DFT results

According to DFT-HSE06, O substituted for the threefold-coordinated N of a dangling bond backed by three Ga, near the Al2SiO5/GaN(0001) interface (1.3 Å inside GaN from interface 2, Al2SiO5/GaN on the (000-1) N face) (remark: one site in one model) has a net spin moment (charge state 0) of 0.00 μB, a length of the O atom's shortest bond, to Ga (charge state 0) of 1.902 Å and an intrinsic atomic orbital (IAO) charge of the O atom (charge state 0) of -0.74 e.
According to ωB97M-V//r²SCAN+rVV10, SiH2I2 on pristine rutile-type TiO2(110) (coverage 0.87 per nm², reacted: split into SiH2I (on O and Ti) and I (on Ti), 1 I-Si bond opened) (remark: not checked against measurements; depends on the slab's thickness; other products may be lower) has a reactive adsorption energy from the gas (negative if exothermic) of -2.39 eV.
According to HSE06 on r²SCAN geometries, an O atom (bonded to 2 In, 1 Ga and 1 Zn; 3.35 Å from the defect) at an O vacancy holding two H (charge 0; as two H on metals; the missing O was bonded to 3 In; nearest metals In at 1.9 Å, In at 2.1 Å, In at 2.3 Å, In at 3.1 Å and Ga at 3.4 Å) in amorphous oxide with a metal composition of In:Ga:Zn = 2:1:1 (remark: such values missed their lab check; a learned potential made the glass) has a quadrupole coupling C_Q of ¹⁷O of -2.57 MHz.
According to r²SCAN molecular dynamics, one impact of a neutral 15 eV Ar atom on clean (100) surface of Si0.5Ge0.5 with a p(2×2) arrangement of buckled dimers (at normal incidence, lateral offsets 0.80 Å from Ge at the top and 1.81 Å from Ge 1.5 Å down from the top, surface at 0 K) (remark: not checked against measurements; one trajectory, not a mean) has a number of the slab's bonds left broken (between the atoms that remain, after relaxing) of 0.00.